Computed values

MACE-MPA-0 (machine-learned potential) run on C54 titanium digermanide, neutral missing Ti atom (v_Ti), 36-atom cell, Ge-rich finished: defect formation energy = 1.30 eV
DFT-LDA run on InAlN2 (R3m), neutral In interstitial (In_i), 28-atom cell, from the pure elements (remark: doubtful: it includes the strain energy of another functional's geometry) finished: defect formation energy = 6.03 eV
PET-MAD-S 1.6 (machine-learned potential) run on PtPdSe4 (P21/c), neutral Pd on the Pt site (Pd_Pt), 24-atom cell, from the pure elements finished: defect formation energy = 0.00 eV
MACE-MPA-0 (machine-learned potential) run on L12-ordered CoPd3, neutral missing Co atom (v_Co), 32-atom cell, Co-rich finished: defect formation energy = 0.74 eV
PET-OMat-S (machine-learned potential) run on InTe (I4/mcm), neutral In vacancy (10-fold site), 32-atom cell, In-rich finished: defect formation energy = 0.50 eV
PBE+D3 run on HgZn3Te4 (P3m1), neutral Hg-on-Zn antisite (site 1 of 3), 32-atom cell, from the pure elements finished: defect formation energy = 0.30 eV
DFT (PBE) run on LiAg3O2 (Ibam), neutral missing Li atom (v_Li), 24-atom cell, from the pure elements finished: defect formation energy = 3.42 eV
DFT (PBE) run on Si3C2 (R-3m), neutral F in an interstitial position (F_i), 40-atom cell, Si-rich finished: defect formation energy = -0.48 eV
SevenNet-0+D3(BJ) (machine-learned potential) run on antimony telluride, neutral Te on the Sb site (Te_Sb) in a sheet, 35-atom cell, Te-rich finished: defect formation energy = 0.33 eV
DFT (PBE) run on MgZnO2 (Pmn21), neutral Zn on the Mg site (Zn_Mg), 32-atom cell, from the pure elements finished: defect formation energy = 2.39 eV
DFT-LDA run on ScAlN2 (C2/m), neutral Al on the Sc site (Al_Sc), under +1% of biaxial strain in the (11-20) plane ({110} on the underlying cubic axes), 36-atom cell, from the pure elements (remark: doubtful: it includes the strain energy of another functional's geometry) finished: defect formation energy = 2.09 eV
DFT (PBE) run on calcium fluoride (Pnma), neutral missing Ca atom (v_Ca), 24-atom cell, F-rich (remark: doubtful: it includes the strain energy of another functional's geometry) finished: defect formation energy = 1.39 eV
PBE+D3(BJ) run on In5GaAs5Sb (P3m1), neutral missing Ga atom (v_Ga), 48-atom cell, from the pure elements (remark: doubtful: it includes the strain energy of another functional's geometry) finished: defect formation energy = 2.82 eV
PET-OMAD-S+D3(BJ) (machine-learned potential) run on 2H-WS2 (P63/mmc), neutral W vacancy, 24-atom cell, W-rich finished: defect formation energy = 6.23 eV
PET-OMat-S (machine-learned potential) run on NiCuAl (P3m1), neutral Al on the Ni site (Al_Ni), 27-atom cell, from the pure elements finished: defect formation energy = -0.50 eV
DFT (PBE) run on Al4GeSiS10 (Pmn21), neutral S interstitial (S_i), 32-atom cell, from the pure elements finished: defect formation energy = 0.62 eV
DFT (PBE) run on LiPd2Sb (Fm-3m), neutral Li on the Sb site (Li_Sb), 32-atom cell, from the pure elements finished: defect formation energy = 0.53 eV
DFT (PBEsol) run on Ta4NbC5 (R-3m), neutral C vacancy (site 1 of 3), 40-atom cell, from the pure elements finished: defect formation energy = 0.50 eV
DFT (r2SCAN) run on CdSc2O4 (Fd-3m), neutral Sc-on-Cd antisite, 28-atom cell, from the pure elements finished: defect formation energy = -3.41 eV
DFT-LDA run on LiGaMo2O8 (P-1), neutral missing O atom (v_O) (site 4 of 8), 24-atom cell, from the pure elements (remark: doubtful: it includes the strain energy of another functional's geometry) finished: defect formation energy = 4.98 eV
DFT-LDA run on MgCdSnSiO6 (R3), neutral Cd on the Sn site (Cd_Sn), 70-atom cell, from the pure elements (remark: doubtful: it includes the strain energy of another functional's geometry) finished: defect formation energy = 4.88 eV
PET-OMat-S (machine-learned potential) run on Ga4NP3 (P-4m2), neutral missing P atom (v_P) (site 1 of 2), 32-atom cell, from the pure elements finished: defect formation energy = 2.74 eV
DFT (PBE) run on CdZn2O3 (P3m1), neutral missing Cd atom (v_Cd) (site 2 of 2), 36-atom cell, from the pure elements finished: defect formation energy = 4.29 eV
DFT (PBEsol) run on Mn3PtNi2Sb3 (P3m1), neutral Sb vacancy (next to 6 Mn, 1 Ni and 3 Pt), 36-atom cell, from the pure elements finished: defect formation energy = 3.51 eV
PET-OMat-S (machine-learned potential) run on Si2GeSn (P3m1), neutral missing Sn atom (v_Sn), 36-atom cell, from the pure elements finished: defect formation energy = 1.49 eV
PBE+D3(BJ) run on zirconium nitride chloride (R-3m), neutral missing N atom (v_N), 24-atom cell, from the pure elements finished: defect formation energy = 3.25 eV
SevenNet-l3i5 (machine-learned potential) run on InAl3O6 (R3), neutral Al on the In site (Al_In), 40-atom cell, from the pure elements finished: defect formation energy = -3.50 eV
DFT (PBE) run on Ge3Si (P63mc), neutral missing Ge atom (v_Ge) (next to 1 Ge and 3 Si), 32-atom cell, Ge-rich (remark: doubtful) finished: defect formation energy = 2.86 eV
DFT (PBE) run on IrTe2 (Pa-3), neutral Ir vacancy, 24-atom cell, Te-rich finished: defect formation energy = -0.76 eV
PET-OMat-S (machine-learned potential) run on CuAu-ordered Ga2AsSb (P-4m2), neutral As vacancy, under +2.4% of biaxial strain in the (001) plane, 32-atom cell, from the pure elements finished: defect formation energy = 2.90 eV
DFT (r2SCAN) run on Na4Pd3AuPb4 (C222), neutral Pd on the Na site (Pd_Na), 24-atom cell, from the pure elements (remark: doubtful: it includes the strain energy of another functional's geometry) finished: defect formation energy = 0.67 eV
PET-OMat-S (machine-learned potential) run on chalcopyrite CuAlS2 (I-42d), neutral S vacancy, 32-atom cell, from the pure elements finished: defect formation energy = 3.31 eV